We ran r2SCAN meta-GGA on TiIrCuAl5 (No. 156) (+3% biaxial strain in the (0001) plane) and found that its out-of-plane strain normal to (0001) is -3.038 %.

We ran r2SCAN meta-GGA on Pd2AuTe6 (No. 162) (-2.4% biaxial strain in the (0001) plane) and found that its out-of-plane strain normal to (0001) is 2.877 %.

We ran HSE06 hybrid DFT on K2ScInO4 (No. 187) (-1% biaxial strain in the (0001) plane) and found that its out-of-plane strain normal to (0001) is 0.436 %.

We ran DFT (PBEsol) on GeBi2Se4 (No. 166) (-1.6% biaxial strain in the (0001) plane) and found that its out-of-plane strain normal to (0001) is 2.093 %.

When HfSn4Se10 (No. 164) (-1.5% biaxial strain in the (0001) plane) is calculated with r2SCAN+D3(BJ), the out-of-plane strain normal to (0001) is 1.077 %.

We ran r2SCAN meta-GGA on TiIn2AlO6 (R3) (+2% biaxial strain in the (0001) plane) and found that its out-of-plane strain normal to (0001) is -2.059 %.

We ran HSE06+D3 on Hf2SnSSe5 (No. 156) (+2% biaxial strain in the (0001) plane) and found that its out-of-plane strain normal to (0001) is -0.984 %.

We ran r2SCAN+D3(BJ) on CdGeTeO6 (P-31m) (-1% biaxial strain in the (0001) plane) and found that its out-of-plane strain normal to (0001) is 0.893 %.

When MnCo3 (No. 194) (-1% biaxial strain in the (0001) plane) is calculated with DFT (PBEsol), the out-of-plane strain normal to (0001) is 0.584 %.

When Nb3CoNi2Si3 (P3m1) (+1% biaxial strain in the (0001) plane) is calculated with r2SCAN meta-GGA, the out-of-plane strain normal to (0001) is -0.922 %.

We ran r2SCAN+rVV10 on PtSSe (No. 156) (-3% biaxial strain in the (0001) plane) and found that its out-of-plane strain normal to (0001) is 6.813 %.

When Hf2NbMo3 (No. 166) (-2% biaxial strain in the (0001) plane) is calculated with r2SCAN meta-GGA, the out-of-plane strain normal to (0001) is 1.920 %.

When In3Ga4P6As (No. 160) (+1% biaxial strain in the (0001) plane) is calculated with HSE06 hybrid DFT, the out-of-plane strain normal to (0001) is -0.477 %.

When Mn3Cr5Fe3Si5 (No. 160) (-3% biaxial strain in the (0001) plane) is calculated with r2SCAN meta-GGA (remark: doubtful), the out-of-plane strain normal to (0001) is 0.400 %.

We ran r2SCAN meta-GGA on Ni2Mo3O8 (No. 186) (+2% biaxial strain in the (0001) plane) (remark: doubtful: this method may have relaxed the cell to another structure than the given one) and found that its out-of-plane strain normal to (0001) is -2.013 %.

When ordered CdBe2Se1.5Te1.5 (No. 156) (+1.6% biaxial strain in the (0001) plane) is calculated with HSE06 hybrid DFT, the out-of-plane strain normal to (0001) is -0.790 %.